{"formula": "LaAgGa2Al", "sg": "I-4m2", "xc": "DFT (r2SCAN)", "nearest neighbours (Ga–Ga) [Å]": 2.49, "nearest neighbours (Ag–Ga) [Å]": 2.63, "nearest neighbours (Ga–Al) [Å]": 2.63, "nearest neighbours (La–Ga) [Å]": 3.29}
{"formula": "Mg2TaPt3Sb3", "sg": "Cc", "xc": "DFT (r2SCAN)", "nearest neighbours (Ta–Pt) [Å]": 2.59, "nearest neighbours (Pt–Sb) [Å]": 2.70, "nearest neighbours (Mg–Pt) [Å]": 2.75}
{"formula": "Cu2(OH)3Cl", "sg": "P21/m", "xc": "r2SCAN+U+rVV10", "nearest neighbours (O–H) [Å]": 0.97, "nearest neighbours (Cu–O) [Å]": 1.92, "nearest neighbours (H–Cl) [Å]": 2.26}
{"formula": "Ba4Pt2Ag5", "sg": "P2/m", "xc": "DFT (r2SCAN)", "nearest neighbours (Pt–Pt) [Å]": 2.69, "nearest neighbours (Ag–Ag) [Å]": 2.77, "nearest neighbours (Pt–Ag) [Å]": 2.77, "nearest neighbours (Ba–Pt) [Å]": 3.25}
{"formula": "CuAu4Ga2", "sg": "R-3m", "xc": "DFT (r2SCAN)", "nearest neighbours (Au–Ga) [Å]": 2.60, "nearest neighbours (Cu–Au) [Å]": 2.70}
{"formula": "LaPdPtAl2", "sg": "P4/nmm", "xc": "DFT (r2SCAN)", "nearest neighbours (Pt–Al) [Å]": 2.49, "nearest neighbours (Pd–Al) [Å]": 2.52, "nearest neighbours (La–Pt) [Å]": 3.34}
{"formula": "Eu4NiRe2O12", "sg": "R3m", "xc": "r2SCAN+U", "nearest neighbours (Re–O) [Å]": 1.81, "nearest neighbours (Ni–O) [Å]": 1.95, "nearest neighbours (Eu–O) [Å]": 2.49}
{"formula": "SrTaNbIr2", "sg": "I-4m2", "xc": "DFT (r2SCAN)", "nearest neighbours (Nb–Ir) [Å]": 2.59, "nearest neighbours (Ta–Ir) [Å]": 2.59, "nearest neighbours (Sr–Ir) [Å]": 3.45}
{"formula": "K3UI2Cl6", "sg": "C2/m", "xc": "r2SCAN+U", "nearest neighbours (U–Cl) [Å]": 2.53, "nearest neighbours (K–Cl) [Å]": 3.26, "nearest neighbours (K–I) [Å]": 3.37}
{"formula": "YMnSi2", "sg": "P21/m", "xc": "DFT (r2SCAN)", "nearest neighbours (Mn–Si) [Å]": 2.30, "nearest neighbours (Si–Si) [Å]": 2.38, "nearest neighbours (Y–Si) [Å]": 2.94}
{"formula": "LaTe2O5Br", "sg": "I4/mmm", "xc": "r2SCAN+rVV10", "nearest neighbours (Te–O) [Å]": 1.93, "nearest neighbours (La–O) [Å]": 2.62, "nearest neighbours (Te–Br) [Å]": 3.34}
{"formula": "MnRhS4", "sg": "P21/c", "xc": "DFT (r2SCAN)", "nearest neighbours (S–S) [Å]": 2.19, "nearest neighbours (Mn–S) [Å]": 2.22, "nearest neighbours (Rh–S) [Å]": 2.36}
{"formula": "ZrSnBi", "sg": "P4/nmm", "xc": "r2SCAN+rVV10", "nearest neighbours (Sn–Sn) [Å]": 2.89, "nearest neighbours (Zr–Bi) [Å]": 3.08}
{"formula": "Rb5KBr6", "sg": "C2/m", "xc": "r2SCAN+rVV10", "nearest neighbours (K–Br) [Å]": 3.33, "nearest neighbours (Rb–Br) [Å]": 3.40}
{"formula": "C24H20Cl2CuN4O4", "sg": "P-1", "xc": "r2SCAN+rVV10", "nearest neighbours (H–O) [Å]": 0.98, "nearest neighbours (H–C) [Å]": 1.08, "nearest neighbours (N–O) [Å]": 1.32, "nearest neighbours (N–C) [Å]": 1.33, "nearest neighbours (C–C) [Å]": 1.35, "nearest neighbours (Cu–O) [Å]": 1.92}
{"formula": "monoclinic KClO3", "xc": "DFT (r2SCAN)", "nearest neighbours (Cl–O) [Å]": 1.49, "nearest neighbours (K–O) [Å]": 2.80}
{"formula": "SrCu5Ga7", "sg": "Imm2", "xc": "DFT (r2SCAN)", "nearest neighbours (Cu–Ga) [Å]": 2.51, "nearest neighbours (Cu–Cu) [Å]": 2.56, "nearest neighbours (Ga–Ga) [Å]": 2.60, "nearest neighbours (Sr–Ga) [Å]": 3.03}
{"formula": "Li3MnZr2Se6", "sg": "C2/m", "xc": "DFT (r2SCAN)", "nearest neighbours (Zr–Se) [Å]": 2.71, "nearest neighbours (Mn–Se) [Å]": 2.72, "nearest neighbours (Li–Se) [Å]": 2.74}
{"formula": "C10H4I2", "sg": "P21/c", "xc": "r2SCAN+rVV10", "nearest neighbours (C–H) [Å]": 1.08, "nearest neighbours (C–C) [Å]": 1.22, "nearest neighbours (C–I) [Å]": 1.98}
{"formula": "NdCuIn", "sg": "P-62m", "xc": "DFT (r2SCAN)", "nearest neighbours (Cu–In) [Å]": 2.77, "nearest neighbours (Nd–Cu) [Å]": 3.06}
{"formula": "LaCo2Al", "sg": "P63/mmc", "xc": "DFT (r2SCAN)", "nearest neighbours (Co–Al) [Å]": 2.44, "nearest neighbours (La–Co) [Å]": 2.75}
{"formula": "Na2CrV2Se6", "sg": "C2/m", "xc": "DFT (r2SCAN)", "nearest neighbours (Cr–Se) [Å]": 2.51, "nearest neighbours (V–Se) [Å]": 2.51, "nearest neighbours (Na–Se) [Å]": 2.93}
{"formula": "Rb2LiPuF6", "sg": "Fm-3m", "xc": "DFT (r2SCAN)", "nearest neighbours (Li–F) [Å]": 2.07, "nearest neighbours (Pu–F) [Å]": 2.27, "nearest neighbours (Rb–F) [Å]": 3.08}
{"formula": "KNa3Zr2Se6", "sg": "C2/m", "xc": "r2SCAN+rVV10", "nearest neighbours (Zr–Se) [Å]": 2.69, "nearest neighbours (Na–Se) [Å]": 2.80, "nearest neighbours (K–Se) [Å]": 3.10}
{"formula": "La2AgIn3", "sg": "Cm", "xc": "DFT (r2SCAN)", "nearest neighbours (Ag–In) [Å]": 2.82, "nearest neighbours (In–In) [Å]": 2.89, "nearest neighbours (La–In) [Å]": 3.36, "nearest neighbours (La–Ag) [Å]": 3.37}
{"formula": "Rb5KO3", "sg": "P2/m", "xc": "r2SCAN+rVV10", "nearest neighbours (K–O) [Å]": 2.78, "nearest neighbours (Rb–O) [Å]": 2.78}
{"formula": "La2TmCuS5", "sg": "Cmc21", "xc": "DFT (r2SCAN)", "nearest neighbours (Cu–S) [Å]": 2.27, "nearest neighbours (Tm–S) [Å]": 2.64, "nearest neighbours (La–S) [Å]": 2.91}
{"formula": "Ag3Sn3Se8", "sg": "R-3m", "xc": "r2SCAN+rVV10", "nearest neighbours (Ag–Se) [Å]": 2.55, "nearest neighbours (Sn–Se) [Å]": 2.70}
{"formula": "LaNiPdGa", "sg": "P-6m2", "xc": "DFT (r2SCAN)", "nearest neighbours (Ni–Ga) [Å]": 2.50, "nearest neighbours (Pd–Ga) [Å]": 2.58, "nearest neighbours (La–Ni) [Å]": 2.91, "nearest neighbours (La–Pd) [Å]": 3.03}
{"formula": "Mn2Fe21B6", "sg": "Fm-3m", "xc": "DFT (r2SCAN)", "nearest neighbours (Fe–B) [Å]": 2.10, "nearest neighbours (Fe–Fe) [Å]": 2.37, "nearest neighbours (Mn–Fe) [Å]": 2.48}
{"formula": "ZrAgAl", "sg": "Pnma", "xc": "DFT (r2SCAN)", "nearest neighbours (Ag–Al) [Å]": 2.60, "nearest neighbours (Zr–Al) [Å]": 2.86}
{"formula": "Ti2RhN", "sg": "R-3m", "xc": "DFT (r2SCAN)", "nearest neighbours (Ti–N) [Å]": 2.08, "nearest neighbours (Ti–Rh) [Å]": 2.69}